Calculated properties

1. bare amorphous Al2O3, C atom (bonded to H and 2 C; one of 5 alike) of intact adsorbed aniline, coverage 0.90 per nm²: r²SCAN on r²SCAN+rVV10 geometries (remark: one small patch, and a learned potential made the glass) Bader charge of C (ground state) 0.00 e, Bader charge of C (with the core hole, counting its charge) -1.24 e, adsorbate's gain of Bader electrons with the core hole (which overstates the charge transfer) 0.09, range of the initial-state C 1s shifts over the like atoms (highest less lowest) 0.21 eV
2. Al-terminated D023-ZrAl3(110) slab with adsorbed atomic O, surface cell area 1.47 nm²: optB88-vdW//rev-vdW-DF2 (remark: not checked against measurements) mean formation energy per adsorbate (0.7 per nm², against O2(g)) -4.43 eV
3. α-cristobalite SiO2(101) with 4.9 single silanols per nm², etch step (*O)SiCl3 + HCl(g) → *OH + SiCl4(g) (HCl breaking the last Si-O back bond; once the site has reacted with 2 HCl), 1.63 nm² cell: r²SCAN+rVV10 calculated gap of the thin slab with its surface states (before the step) 6.62 eV, calculated gap of the thin slab with its surface states (after the step, with any gaseous product gone) 6.63 eV
4. amorphous In-Ga-Zn-O (In:Ga:Zn = 2:3:1), Ga atom (bonded to 5 O at 1.89 to 2.07 Å), quenched sample no. 7, free of defects: r²SCAN with semicore states (remark: such values missed their lab check; a learned potential made the glass) quadrupole coupling C_Q of ⁷¹Ga -22.4 MHz
5. diamond cubic Si in Fd-3m, No. 227, aluminum at an interstitial site (Al_{i}), q = +2, S = 1/2, n_def = 1 × 10²⁰ cm⁻³, no scattering by free electrons or holes: HSE06 (partly with r²SCAN force constants) + T-matrix and Boltzmann transport (remark: the same calculation in r2SCAN missed its lab check on dopants that give free carriers; leaves out scattering by the defect's spin or reorientation) mean phonon-defect scattering rate from the force-constant change alone (1 THz) 0.0065 ns⁻¹, mean phonon-defect scattering rate from the force-constant change alone (1.5 THz) 0.038 ns⁻¹, mean phonon-defect scattering rate from the force-constant change alone (2 THz) 0.16 ns⁻¹, mean phonon-defect scattering rate from the force-constant change alone (3 THz) 3.0 ns⁻¹, mean phonon-defect scattering rate from the force-constant change alone (4 THz) 32 ns⁻¹, mean phonon-defect scattering rate from the force-constant change alone (6 THz) 43 ns⁻¹
6. clean 2×1 Si(001) with all top-layer sites occupied by germanium, reaction Si (second layer) + Ge (top layer) → Si (top layer) + Ge (second layer) (direct exchange between the top two layers; the two bonded atoms swap places directly, with no adatom or vacancy to help), 2.36 nm² surface cell: HSE06-D3(BJ)//r²SCAN+rVV10 (remark: not checked against measurements) activation barrier (largest rise from a minimum to a saddle) 1.91 eV, reverse barrier (largest rise from a minimum to a saddle) 1.58 eV
7. the reactant complex of the gas-phase ligand exchange Nb(CH3)2F3 + Al(CH3)3 → Nb(CH3)3F2 + Al(CH3)2F, singlet: ωB97X-D3(BJ) Al-F distance (bond that the reaction forms) 1.89 Å, Al-F Mayer bond order (bond that the reaction forms) 0.42
8. Pt2Si in I4/mmm, No. 139, nitrogen–vacancy complex (N_{i}–V_{Si}), in a hole beside the vacant site: LAK + defect scattering theory (remark: not checked against measurements) residual resistivity in the dilute limit (averaged over directions) 25.7 μΩ cm per at.%